First-principles data

Formula & Space group & System & Theory & Remark & Result \\
\hline
Y$_2$Mo$_2$Ge$_2$C & C2/m & (100) facet, 4.6 Å film & LDA & - & DOS near E$_F$ (about ±0.2 eV) 0.746 states/eV per atom \\
Rb$_3$O$_4$F & I4/mmm & (100) facet, 8.1 Å film & PBEsol & - & DOS near E$_F$ (about ±0.2 eV) 1.482 states/eV per atom \\
SrAg2GaS4 & - & (100) film, about 10 Å thick (on the ordered crystal's own axes), with Te for the outermost S & rev-vdW-DF2 & - & DOS near E$_F$ (about ±0.2 eV) 0.520 states/eV per atom \\
intermetallic ZrPdSn & Pnma & (010) facet, 9.0 Å film & r2SCAN & - & DOS near E$_F$ (about ±0.2 eV) 0.763 states/eV per atom \\
InAu$_2$Sb (indium gold antimonide) & R$\bar{3}$m & - & r²SCAN-L & - & DOS near E$_F$ (about ±0.2 eV) 0.458 states/eV per atom; Fermi-surface average of v$_F$ 10.48 10⁵ m/s \\
Ir2ZnGa & P4/mmm & (110) surface, 10.6 Å film & r2SCAN & doubtful & DOS near E$_F$ (about ±0.2 eV) 0.439 states/eV per atom \\
intermetallic Pd$_5$Au & C2/m & - & PBEsol & - & DOS near E$_F$ (about ±0.2 eV) 1.809 states/eV per atom; isotropic shear modulus μ (Hill approximation) 50.89 GPa; isotropic Young's modulus in the Voigt–Reuss–Hill (VRH) scheme 140.7 GPa; VRH Poisson's ratio 0.383; aggregate compressional wave velocity V$_P$ 4.451 km s⁻¹; transverse elastic wave velocity in the polycrystal 1.941 km s⁻¹ \\
Ba$_2$IrO$_4$ (barium iridium oxide) & I4/mmm & (001) facet, 6.6 Å film & TM & - & DOS near E$_F$ (about ±0.2 eV) 0.552 states/eV per atom \\
ScAuAgGa & F-43m & (110) surface, 6.9 Å film & HSE06 & doubtful: the cells may differ in a second way, such as a distortion that only some of them made, so their differences needn't come from the stated change & DOS near E$_F$ (about ±0.2 eV) 0.484 states/eV per atom \\
Ca3Zn2As4 & C2/m & - & MS-B86bl & - & DOS near E$_F$ (about ±0.2 eV) 0.111 states/eV per atom \\
intermetallic Nb$_2$Sn & I4/mmm & (001) facet, 4.5 Å film & MVS & - & DOS near E$_F$ (about ±0.2 eV) 1.130 states/eV per atom \\
HfGe & - & (001) film, about 10 Å thick, with Pb for the outermost Ge & r2SCAN & - & DOS near E$_F$ (about ±0.2 eV) 0.552 states/eV per atom \\